Calculated properties

Vac_Zn-mediated Ti_Zn diffusion in ZnO (space group P6_3mc, #186) (wurtzite, charge state 0) was studied in DFT (r2SCAN), where its Em in the (0 0 1) plane equals 1.39 eV, its maximum saddle-point energy of jumps in which the solute moves equals 1.39 eV and its activation barrier for 3D migration (upper bound) equals 1.89 eV.
Within hybrid DFT (HSE06), Mg migration by the vacancy mechanism in HfO2 (polar orthorhombic, on Hf's site, paired with a vacancy of Hf, charge -6) (remark: The guest and the vacancy have formal charges of one sign, so they may repel, and be kept together only by the definition; this method missed its lab check) is found to have a migration energy barrier in the [0 0 1] direction of 2.45 eV.
H migration by the interstitial mechanism in SiO2 (space group P3221) (α-quartz, charge +1) was studied in DFT (r2SCAN), where its energy barrier for migration along [0 0 1] equals 0.31 eV and its activation barrier for 3D migration (upper bound) equals 0.66 eV.
Within r2SCAN on a learned potential's paths, neodymium vacancy diffusion in filled skutterudite NdOs4Sb12 (path: the easiest) is found to have an activation energy for migration of 3.62 eV.
Bromine hopping between interstitial positions in ZnTe (zinc-blende, charge state +1) was studied in CCSD(T) embedded in RPA+ (remark: The final single points moved r2SCAN's barrier by -0.15 eV, so it depends on the k-points, or on which electronic state a run finds; this method missed its lab check), where its 3D migration barrier equals 0.54 eV.
Oxygen vacancy diffusion in Ga2O3 (β-phase, charge state +2) was studied in hybrid DFT (HSE06) (remark: not checked against measurements), where its 1NN hop barrier (d = 2.61 Å) equals 1.59 eV.
Within RPA+ on r2SCAN's orbitals, Ni migration by the interstitial mechanism in CaF2 (fluorite-type, charge 0) (remark: this method missed its lab check) is found to have a 3D migration barrier of 0.70 eV.
Within DFT (r2SCAN), silver hopping between interstitial positions in Si2N2O (space group Cmc2_1, #36) (orthorhombic, charge state +1) is found to have an energy barrier for migration along [0 0 1] of 0.66 eV.
Within RPA+ on HSE06's orbitals, chlorine hopping between interstitial positions in ZnSe (zinc-blende, charge state +1) (remark: this method missed its lab check) is found to have a 3D migration barrier of 0.64 eV.
Within r2SCAN+rVV10 on a learned potential's paths, Te migration by the vacancy mechanism in rock-salt PbTe (space group Fm-3m) (charge: -2, path: the easiest) is found to have an activation energy for migration of 1.62 eV.
Within r2SCAN on a learned potential's paths, copper hopping between interstitial positions in Cu (space group Fm-3m, #225) (path: the easiest) is found to have an activation energy for migration of 0.12 eV.
Hafnium hopping between interstitial positions in WSe2 (space group P6_3/mmc, #194) (bulk 2H, charge state +2, unpaired electrons: 2) was studied in hybrid DFT (HSE06) (remark: r2SCAN's barrier changed by -0.15 eV from the smaller supercell to the larger, so it may not be converged in the cell's size), where its Em in the (0 0 1) plane equals 0.87 eV.
Germanium hopping between interstitial positions in AlAs (space group F-43m, #216) (zinc-blende, charge state +2) was studied in hybrid DFT (HSE06), where its 3D migration barrier equals 1.66 eV.
Silver hopping between interstitial positions in fcc Ag (path: the easiest) was studied in r2SCAN on a learned potential's paths, where its activation energy for migration equals 0.03 eV.
N migration by the interstitial mechanism in MgO (rock-salt, charge -1) was studied in DFT (r2SCAN) (remark: this method missed its lab check), where its 3D migration barrier equals 1.26 eV.
Li migration by the interstitial mechanism in MoS2 (bulk 2H, charge +1) was studied in CCSD(T) embedded in RPA+ (remark: The program warned of gap_may_close; this method missed its lab check), where its Em in the (0 0 1) plane equals 0.53 eV.
Within DFT (r2SCAN), sodium hopping between interstitial positions in ZrO2 (space group P2_1/c, #14) (monoclinic, charge state +1) is found to have an Em in the (-1 0 2) plane of 2.46 eV and an activation barrier for 3D migration (upper bound) of 2.59 eV.
Fluorine hopping between interstitial positions in Si (space group Fd-3m, #227) (diamond-cubic, charge state -1) was studied in DFT (r2SCAN), where its 3D migration barrier equals 0.61 eV.
Zn migration by the interstitial mechanism in BeO (space group P63mc) (wurtzite, charge +2) was studied in DFT (r2SCAN), where its Em in the (0 0 1) plane equals 1.08 eV and its activation barrier for 3D migration (upper bound) equals 1.47 eV.
Ge migration by the interstitial mechanism in AlN (wurtzite, charge +4) was studied in CCSD(T) embedded in RPA+ (remark: In r2SCAN a form with the displaced host atom further from the guest, or the host further rearranged, lies up to 0.5 eV below the lowest compact form; this method missed its lab check), where its Em in the (0 0 1) plane equals 2.65 eV.
Within hybrid DFT (HSE06), helium hopping between interstitial positions in ordered Si0.5Ge0.5 (space group F-43m, #216) (ordered zinc-blende, charge state 0) is found to have a 3D migration barrier of 0.70 eV.
Manganese hopping between interstitial positions in GaSb (zinc-blende, charge state +2, unpaired electrons: 5) was studied in hybrid DFT (HSE06), where its 3D migration barrier equals 0.51 eV.
Thallium vacancy diffusion in Tl2Cr2O7 (space group P-1, #2) (ion charge: 1, path: the easiest) was studied in r2SCAN on a learned potential's paths, where its activation energy for migration equals 0.52 eV.
Ta migration by the vacancy mechanism in TiO2 (rutile, on Ti's site, paired with a vacancy of Ti, charge -3) was studied in CCSD(T) embedded in RPA+ (remark: this method missed its lab check), where its migration energy barrier in the [0 0 1] direction equals 2.22 eV.